[r²SCAN+D3(BJ)] SnSeHBr (R3m, rhombohedral): ΔH_f = 0.02 eV/atom
[HSE] Na2AgTlF6 (R3, rhombohedral): ΔH_f = -2.14 eV/atom
[DFT-LDA] Ti2PtNiGe2 (R3m): ΔH_f = -0.79 eV/atom
[WC] Rb2Sc2As2S (I4/mmm, tetragonal) (remark: doubtful: it includes the strain energy of another functional's geometry): ΔH_f = -1.18 eV/atom
[HSE] WNi7 (I4/mmm, tetragonal) (remark: doubtful: it includes the strain energy of another functional's geometry): ΔH_f = 0.17 eV/atom
[MS2] Sc2AsBi (P4/mmm, tetragonal): ΔH_f = -1.01 eV/atom
[GGA-PBEsol] Pt2PbSi2 (P6_3/mmc, hexagonal): ΔH_f = -0.44 eV/atom
[SOGGA] TiAlS3 (Pnma) (remark: doubtful: it includes the strain energy of another functional's geometry): ΔH_f = -1.09 eV/atom
[vdW-DF3-opt2] Ti2TaRu3 (Cmmm, orthorhombic) (remark: doubtful: it includes the strain energy of another functional's geometry): ΔH_f = -0.62 eV/atom
[rSCAN] BeCu2GeSe4 (I-4, tetragonal) (remark: doubtful: it includes the strain energy of another functional's geometry): ΔH_f = -0.46 eV/atom
[r²SCAN] SnZn5Se3TeS2 (Cm, monoclinic) (remark: doubtful: it includes the strain energy of another functional's geometry): ΔH_f = -0.49 eV/atom
[LAK] Pt7Ge (Fm-3m, cubic) (remark: doubtful: it includes the strain energy of another functional's geometry): ΔH_f = -0.08 eV/atom